Computed values

An O atom (neighbours Ga at 1.81 Å (which has 4 O), Ga at 1.91 Å (4 O), Ga at 2.01 Å (6 O); 3.63 Å from the defect) at an O vacancy (charge 0; the missing O was bonded to 3 Ga; nearest metals Ga at 1.4 Å, Ga at 1.8 Å, Ga at 2.2 Å, Ga at 3.4 Å and Ga at 3.4 Å) in amorphous indium gallium oxide with an atomic In:Ga ratio of 1:5 (broadened by 1 eV, energy scale aligned to the experimental peak of ZnO) was studied in r²SCAN with half a core hole (remark: not checked against measurements; a learned potential made the glass), where its oxygen K-edge photoabsorption cross section at peak 1 of 3 equals 1.17 Mb, its O K-edge XANES peak height (absolute cross section, 2nd of 3 peaks) equals 1.46 Mb and its absolute height of the 3rd of 3 oxygen K-edge absorption peaks equals 0.81 Mb.
An In atom (bonded to 6 O; 3.91 Å from the defect) at interstitial H (charge -1; as H on metal; nearest metals Zn at 1.7 Å, Zn at 1.7 Å, Zn at 2.9 Å, Zn at 3.1 Å and Zn at 3.2 Å) in amorphous indium zinc oxide with an atomic In:Zn ratio of 1:5 was studied in r²SCAN (remark: not checked against measurements; a learned potential made the glass; usually not the lowest form at this charge; without the cell's charged background, about 0.2 eV higher per unit of positive charge; with the core hole its sign may differ), where its In 1s binding energy shift in the initial-state approximation, relative to the In mean in the pristine film equals 0.11 eV and its In 1s binding energy shift in the initial-state approximation, relative to the same atom without the defect equals 0.10 eV.
Within transition-state theory on RPBE with PBEsol's prefactor, a single Al adatom on Al(111) with a 3:1 Al:Mn mixed surface layer (remark: not checked against measurements; the adatom is metastable, as it's lower once it enters or rearranges the surface; the adatom is partly embedded, or the surface buckles under it; the added element's arrangement is assumed; the prefactor is assumed, and may be tenfold off) is found to have a per-path rate constant for adatom exchange with a surface atom at 25 °C of 1.6e+06 s⁻¹, a per-path rate constant for adatom exchange with a surface atom at 100 °C of 3.7e+07 s⁻¹, a per-path rate constant for adatom exchange with a surface atom at 250 °C of 1.4e+09 s⁻¹ and a per-path rate constant for adatom exchange with a surface atom at 400 °C of 1e+10 s⁻¹.
a free-standing (100) slab of polar orthorhombic (Pca21) HfO2 with 6 cation layers (barium substituted for hafnium in the second cation layer, 1 Ba and 1 oxygen vacancy per 51 Å² (1×2) cell, bare surfaces, polar axis along c) was studied in r²SCAN on r²SCAN+rVV10 geometries (remark: the same calculation in r2SCAN+rVV10 missed its lab check; includes a lasting rearrangement of the host), where its segregation energy of Ba from the film's middle, negative if favorable equals -0.733 eV per Ba.